DFT results

SiO2 on (001) silicon under 1.5% in-plane biaxial compression, Si atom (bonded to 1 H at 1.52 Å and 4 O at 1.70 to 1.72 Å; bonded to the added H; 5.4 Å into the amorphous SiO2 from the interface) at interstitial H (charge -1; 5.1 Å into the amorphous SiO2 from the interface) in a stack
functional: HSE06 ΔSCF
remark: atoms' shifts narrowly missed their lab check; one small model of the interface; the frozen core made Si's shifts 12% too large in test molecules
change in the same atom's Si 2p binding energy on introducing the defect: -2.23 eV

Si4O5N2/Si(001), Si atom (bonded to 1 O at 1.59 Å and 3 Si at 2.35 to 2.36 Å; bonded to the added O; 0.9 Å into the Si from the interface) at a Si dangling bond (backed by three Si, a model of the Pb1 centre) with added O (charge -1; 0.2 Å into the Si from the interface) in a stack
functional: HSE06 ΔSCF
remark: atoms' shifts narrowly missed their lab check; one small model of the interface; the frozen core made Si's shifts 12% too large in test molecules
change in the same atom's Si 2p binding energy on introducing the defect: 0.09 eV

4H-SiC (P63mc), Ge on Si's site next to a vacancy of C, 4H polytype, charge 0, on the C site with 4 Si at 1.89 Å and the Si site with 4 C at 1.89 to 1.90 Å, atom: Si with 3 C at 1.87 to 1.99 Å, 1.9 Å from the defect
functional: HSE06 ΔSCF on r2SCAN geometries
remark: such values missed their lab check; the frozen core may make Si's shifts 10 to 20% too large
Si 2p core-level shift relative to the same site in the perfect crystal: -0.41 eV
Si 2p core-level shift with respect to the site-averaged pristine bulk value: -0.39 eV

pseudomorphic Si0.5Ge0.5 on Si(001), Si atom (bonded to 3 Si at 2.35 to 2.49 Å; 2.1 Å from the defect's centre; 0.6 Å into the Si from the interface) at a Si vacancy (charge 0; 2.0 Å into the Si from the interface) in a stack
functional: HSE06 ΔSCF
remark: atoms' shifts narrowly missed their lab check; one small model of the interface; the frozen core made Si's shifts 12% too large in test molecules; includes this model's interface dipole
Si 2p XPS chemical shift relative to the average binding energy inside defect-free Si0.5Ge0.5: -0.08 eV